Calculated properties

Crystal	System	Method	Remark	Result
free pair of neutral hydrogen and boron atoms	lowest electronic state found, spin-unrestricted	scalar-relativistic MP2	unlike r2SCAN's	net number of unpaired spins (0.2 Å apart) 0.00
free pair of neutral chromium and palladium atoms	lowest electronic state found, spin-unrestricted	scalar-relativistic r²SCAN	-	net number of unpaired spins (0.25 Å apart) 2; net number of unpaired spins (0.3 Å apart) 0.00; net number of unpaired spins (0.35 Å apart) 0.00; net number of unpaired spins (0.4 Å apart) 2; net number of unpaired spins (0.45 Å apart) 2; net number of unpaired spins (0.5 Å apart) 2
free pair of neutral beryllium and tungsten atoms	lowest electronic state found, spin-unrestricted	scalar-relativistic r²SCAN	-	net number of unpaired spins (2.2 Å apart) 6
free pair of neutral arsenic and yttrium atoms	lowest electronic state found, spin-unrestricted	scalar-relativistic r²SCAN	-	net number of unpaired spins (0.7 Å apart) 2; net number of unpaired spins (0.8 Å apart) 2; net number of unpaired spins (0.9 Å apart) 2; net number of unpaired spins (1 Å apart) 2; net number of unpaired spins (1.1 Å apart) 2; net number of unpaired spins (1.2 Å apart) 2
free pair of neutral manganese and tin atoms	lowest electronic state found, spin-unrestricted	scalar-relativistic r²SCAN	spin-contaminated, so the true ground state's may differ	net number of unpaired spins (0.45 Å apart) 1; net number of unpaired spins (0.9 Å apart) 1; net number of unpaired spins (1.1 Å apart) 1; net number of unpaired spins (1.3 Å apart) 1; net number of unpaired spins (1.4 Å apart) 3; net number of unpaired spins (1.8 Å apart) 3
free pair of neutral neon and gold atoms	lowest electronic state found, spin-unrestricted	scalar-relativistic r²SCAN	-	net number of unpaired spins (0.6 Å apart) 1; net number of unpaired spins (0.7 Å apart) 1; net number of unpaired spins (0.8 Å apart) 1; net number of unpaired spins (0.9 Å apart) 1; net number of unpaired spins (1 Å apart) 1; net number of unpaired spins (1.1 Å apart) 1
free pair of neutral titanium and antimony atoms	lowest electronic state found, spin-unrestricted	scalar-relativistic r²SCAN	-	net number of unpaired spins (1.3 Å apart) 3; net number of unpaired spins (1.4 Å apart) 3; net number of unpaired spins (1.5 Å apart) 3; net number of unpaired spins (1.6 Å apart) 3; net number of unpaired spins (1.8 Å apart) 3; net number of unpaired spins (2 Å apart) 1
homonuclear pair of neutral titanium atoms in isolation	lowest electronic state found, spin-unrestricted	scalar-relativistic Hartree-Fock	unlike r2SCAN's	net number of unpaired spins (1.8 Å apart) 0.00
an isolated pair of neutral F and In atoms	lowest electronic state found, spin-unrestricted	scalar-relativistic r²SCAN	-	net number of unpaired spins (0.2 Å apart) 2; net number of unpaired spins (0.25 Å apart) 2; net number of unpaired spins (0.3 Å apart) 2; net number of unpaired spins (0.35 Å apart) 2; net number of unpaired spins (0.4 Å apart) 2; net number of unpaired spins (0.45 Å apart) 2
free pair of neutral manganese and ruthenium atoms	lowest electronic state found, spin-unrestricted	scalar-relativistic ωB97M-V	unlike r2SCAN's	net number of unpaired spins (1.3 Å apart) 1; net number of unpaired spins (1.6 Å apart) 1
free pair of neutral nitrogen and niobium atoms	lowest electronic state found, spin-unrestricted	scalar-relativistic PBE0	unlike r2SCAN's	net number of unpaired spins (0.8 Å apart) 2; net number of unpaired spins (0.9 Å apart) 2; net number of unpaired spins (1 Å apart) 2
free pair of neutral fluorine and chromium atoms	lowest electronic state found, spin-unrestricted	scalar-relativistic LDA	unlike r2SCAN's	net number of unpaired spins (1.1 Å apart) 1
an isolated pair of neutral In and Pt atoms	lowest electronic state found, spin-unrestricted	scalar-relativistic r²SCAN	-	net number of unpaired spins (1.8 Å apart) 1; net number of unpaired spins (2 Å apart) 1; net number of unpaired spins (2.2 Å apart) 1
free pair of neutral fluorine and aluminum atoms	lowest electronic state found, spin-unrestricted	scalar-relativistic r²SCAN	-	net number of unpaired spins (0.4 Å apart) 2; net number of unpaired spins (0.45 Å apart) 2; net number of unpaired spins (0.5 Å apart) 2; net number of unpaired spins (0.6 Å apart) 2; net number of unpaired spins (0.7 Å apart) 2; net number of unpaired spins (0.8 Å apart) 0.00
free pair of neutral manganese and cadmium atoms	lowest electronic state found, spin-unrestricted	scalar-relativistic Hartree-Fock	unlike r2SCAN's	net number of unpaired spins (1.2 Å apart) 5; net number of unpaired spins (1.3 Å apart) 7; net number of unpaired spins (1.4 Å apart) 7; net number of unpaired spins (1.5 Å apart) 7; net number of unpaired spins (1.6 Å apart) 7; net number of unpaired spins (1.8 Å apart) 7
free Na⁰ atom	lowest spin-unrestricted state found	scalar-relativistic r²SCAN	-	net number of unpaired spins 1; highest occupied orbital energy -3.11 eV
free pair of neutral fluorine and selenium atoms	lowest electronic state found, spin-unrestricted	scalar-relativistic r²SCAN	-	net number of unpaired spins (1 Å apart) 1; net number of unpaired spins (1.1 Å apart) 1; net number of unpaired spins (1.2 Å apart) 1; net number of unpaired spins (1.3 Å apart) 1; net number of unpaired spins (1.4 Å apart) 1; net number of unpaired spins (1.5 Å apart) 1
free pair of neutral phosphorus and iron atoms	lowest electronic state found, spin-unrestricted	scalar-relativistic PBE0	unlike r2SCAN's	net number of unpaired spins (1.1 Å apart) 3; net number of unpaired spins (1.6 Å apart) 5
free pair of neutral lithium and cobalt atoms	lowest electronic state found, spin-unrestricted	scalar-relativistic r²SCAN	-	net number of unpaired spins (0.07 Å apart) 0.00; net number of unpaired spins (0.1 Å apart) 0.00; net number of unpaired spins (0.125 Å apart) 0.00; net number of unpaired spins (0.15 Å apart) 0.00; net number of unpaired spins (0.2 Å apart) 0.00; net number of unpaired spins (0.25 Å apart) 0.00
an isolated pair of neutral S and Bi atoms	lowest electronic state found, spin-unrestricted	scalar-relativistic Hartree-Fock	unlike r2SCAN's	net number of unpaired spins (0.4 Å apart) 3; net number of unpaired spins (0.45 Å apart) 5
free pair of neutral rhodium and bismuth atoms	lowest electronic state found, spin-unrestricted	scalar-relativistic r²SCAN	-	net number of unpaired spins (1 Å apart) 2; net number of unpaired spins (1.1 Å apart) 2; net number of unpaired spins (1.2 Å apart) 2; net number of unpaired spins (1.3 Å apart) 2; net number of unpaired spins (1.4 Å apart) 2; net number of unpaired spins (1.5 Å apart) 2
free pair of neutral helium and niobium atoms	lowest electronic state found, spin-unrestricted	scalar-relativistic PBE0	unlike r2SCAN's	net number of unpaired spins (0.6 Å apart) 1; net number of unpaired spins (0.7 Å apart) 1; net number of unpaired spins (0.8 Å apart) 1
an isolated pair of neutral La and Hf atoms	lowest electronic state found, spin-unrestricted	scalar-relativistic r²SCAN	-	net number of unpaired spins (1.1 Å apart) 1; net number of unpaired spins (1.2 Å apart) 3; net number of unpaired spins (1.3 Å apart) 3; net number of unpaired spins (1.4 Å apart) 3; net number of unpaired spins (1.5 Å apart) 3; net number of unpaired spins (1.6 Å apart) 3
free pair of neutral lithium and niobium atoms	lowest electronic state found, spin-unrestricted	scalar-relativistic r²SCAN	-	net number of unpaired spins (0.8 Å apart) 0.00; net number of unpaired spins (0.9 Å apart) 0.00; net number of unpaired spins (1 Å apart) 0.00; net number of unpaired spins (1.1 Å apart) 0.00; net number of unpaired spins (1.2 Å apart) 0.00; net number of unpaired spins (1.3 Å apart) 2